Crystal & Space group & System & Theory & Remark & Result \\
\hline
Ge(111) whose top Ge atoms each carry one H, after 21.7 O per nm² have adsorbed & - & reaction H2O(g) → O(surface) + H2(g), simulation cell with a 1.25 nm² cross-section parallel to the surface & HSE06//r2SCAN+rVV10 & r2SCAN+rVV10 missed its lab check on metals; a rebuilt layer, which a real surface needn't reach & average ΔE of reaction over the coverage range from zero to the present coverage 0.13 eV \\
Si(100)-(2×1):H,OH (one of each per dimer, OH at the same end of every dimer in a row) & - & band of the bend of SiH bonded to three Si (2 modes per cell) at the reacting site after the step O-H* + O-HfCl3* → (O)2HfCl2* + HCl (earlier: HfCl4 binds at O-H and loses Cl as HCl), cell covering 1.2 square nanometres & DFT (PBEsol) & not checked against measurements; the product may have lower forms; rough, from few k-points & in-plane IR intensity per cell (x + y) 550 km/mol \\
amorphous In-Zn mixed oxide with a molar In-to-Zn ratio of 5:1 & - & Zn atom (bonded to 4 O; 2.39 Å from the defect) (the higher in coupling of 2 such) at interstitial H (charge -1; as a hydroxyl; nearest metals Zn at 2.4 Å, Zn at 2.4 Å, Zn at 2.5 Å, In at 2.5 Å and In at 3.1 Å) & HSE06 on r2SCAN geometries & such values missed their lab check; a learned potential made the glass; metals trap two of the electrons, and in HSE06 such forms are almost never as stable as charge +1; includes a lasting rearrangement of the glass & C_Q(⁶⁷Zn) 35.9 MHz \\
amorphous Ga-Zn mixed oxide with a molar Ga-to-Zn ratio of 1:5 & - & Zn atom (bonded to 4 O at 1.95 to 2.03 Å), pristine, quenched model 7 & r2SCAN meta-GGA & such values missed their lab check; a learned potential made the glass & C_Q(⁶⁷Zn) 11.4 MHz; asymmetry parameter η of the electric field gradient tensor 0.66 \\
Sr-doped polar orthorhombic Hf$_{0.5}$Zr$_{0.5}$O$_{2}$ (Pca2₁) with Sr on 6.25% of cation sites and charge-compensating vacancies on 3.12% of O sites & - & (001) film, +2% biaxial strain, one Hf$_{15}$Zr$_{15}$Sr$_{2}$O$_{62}$ SQS & r2SCAN+rVV10 & - & volume/cation 34.98 Å^3; mean polar displacement of the anions from their fluorite sites 0.254 Å; average in-plane stress (positive = tensile, negative = compressive) 7.5 GPa \\
platinum dialuminide & Fm$\bar{3}$m & CaF2-type, uniaxial tensile stress along [111] superimposed on a fixed hydrostatic pressure of 8 GPa, other stresses relaxed, stress and strain measured from the pressurized state & RPBE & - & true tensile stress at 1% strain 1.22 GPa; true tensile stress at 2.5% strain 2.84 GPa; true tensile stress at 5% strain 5.61 GPa; true tensile stress at 7.5% strain 8.05 GPa \\
Ni(CH$_{2}$CHCH$_{2}$)$_{2}$ on δ-Ni$_{2}$Si(100) in the b < a < c setting, Ni-terminated, precovered with H (7.6 nm⁻²) & - & 1.05 nm² of surface per periodic cell & optB88-vdW//rev-vdW-DF2 & the same calculation in rev-vdW-DF2 missed its lab check on clean surfaces; it binds differently on the clean surface & weakening of adsorption relative to the clean surface (positive if weaker) 0.49 eV \\
lone strontium atom on a free-standing one-layer 1H-MoTe$_{2}$ membrane with one missing Te atom in the top face & - & transition state for permeation through the layer & r2SCAN+rVV10 & - & z coordinate relative to the sheet's mid-plane -2.49 Å; electrons lost by Sr according to Bader charge analysis 1.40 e; Hirshfeld-partitioned spin magnetization on Sr 0.00 Bohr magnetons; total spin moment of the cell 0.0 Bohr magnetons; minimum Sr–Te distance 2.87 Å; minimum Sr–Mo distance 3.62 Å \\
a free-standing (100) film of 6 cation layers cut from polar orthorhombic (Pca21) ZrO2 & - & polar axis c, 1×2 cell, bare, doped with 1 Sn for Zr per 51 Å² cell, dopants in the second cation layer & PBEsol on r2SCAN+rVV10 geometries & the same calculation in r2SCAN+rVV10 missed its lab check; the doped film is only metastable with the dopants in the middle & segregation energy from the film's middle (negative if favorable) -0.070 eV per Sn \\
amorphous In-Ga mixed oxide with a molar In-to-Ga ratio of 2:1 & - & O atom (bonded to 5 In; 2.97 Å from the defect) at interstitial H (charge +1; as a hydroxyl; nearest metals Ga at 2.6 Å, In at 2.7 Å, In at 2.8 Å, In at 2.8 Å and Ga at 3.1 Å) & HSE06 on r2SCAN geometries & such values missed their lab check; a learned potential made the glass & C_Q (e²qQ/h) of ¹⁷O 2.70 MHz \\
bixbyite diindium trioxide & - & Au atom occupying an In lattice site (AuIn), charge +1, spin 1/2, on the In site with 6 O at a mean 2.18 Å, about Ci symmetry, nucleus: In with 6 O at 2.12 to 2.27 Å, 3.35 Å from the atom with the most spin, mean of 2 alike & r2SCAN on HSE06 geometries & this charge is never the stable one & NQCC of ¹¹⁵In 141 MHz; spin density integrated over the atom's Voronoi cell 0.000 electrons \\
gaseous GaCl(OEt) & - & name: chloro(ethoxo)gallium & binary-encounter-Bethe (BEB) theory on G0W0 levels//ωB97X-D3(BJ) & not checked against measurements & rate coefficient for ionization by electron impact (Maxwell–Boltzmann distribution, k_BT_e = 2 eV) 3.3e-16 m³/s; rate coefficient for ionization by electron impact (Maxwell–Boltzmann distribution, k_BT_e = 3 eV) 2.8e-15 m³/s; rate coefficient for ionization by electron impact (Maxwell–Boltzmann distribution, k_BT_e = 5 eV) 1.8e-14 m³/s; rate coefficient for ionization by electron impact (Maxwell–Boltzmann distribution, k_BT_e = 10 eV) 9.5e-14 m³/s \\
amorphous InGaZnO$_{4}$ surface model (OH coverage = 6.9 nm⁻²) & - & band of the bend of OH bonded to two Zn (one mode per cell) at the reacting site before the step O-HfCl3* + H2O → O-HfCl2(OH)* + HCl (earlier: HfCl4 binds at O-H and loses Cl as HCl), cell covering 1.2 square nanometres & DFT (PBEsol) & not checked against measurements; one small patch, and a learned potential made the glass; other bonds also changed, which the equation doesn't show; rough, from few k-points & in-plane IR intensity per cell (x + y) 160 km/mol \\
hydroxylated (101) face of α-cristobalite SiO$_{2}$ with 4.9 OH nm⁻² present as single silanols & - & band of the Si-O stretch of OH bonded to In and Si (one mode per cell) at the reacting site after the step In-O-H* + HfCl4 → In-O-HfCl3* + HCl (earlier: InMe3 binds at O-H and loses Me as CH4, then H2O replaces the grafted group's Me with OH, releasing CH4 (twice)), cell covering 1.6 square nanometres & rev-vdW-DF2 & such values missed their lab check in r2SCAN+rVV10; the product may have lower forms & band position (harmonic approximation) 819 cm⁻¹ \\
F occupying the oxygen site in amorphous 1:1:2 In-Ga-Zn oxide & - & O site with In–O bonds of 2.04 and 2.17 Å and Zn–O bonds of 2.07 and 2.10 Å before substitution & r2SCAN meta-GGA & a learned potential made the glass; not checked against measurements; one site in one model & Fermi level, counted upwards from the conduction band minimum, at which the ion takes two electrons and parts into a neutral O vacancy and a distant ion (charge +1) 0.40 eV \\
one additional F atom incorporated in an amorphous Ir$_{45}$Ta$_{55}$ matrix & - & mean across supercells & r2SCAN meta-GGA & not checked against measurements; a site's energy may be too low, if the glass itself settled; a most stable site has a host atom moved to another place, and a lower one may have been missed; the search's rougher settings may have chosen the wrong site or path; a learned potential made the glass & zero-point correction to the solution energy at the most stable site from F$_{2}$ gas 0.03 eV \\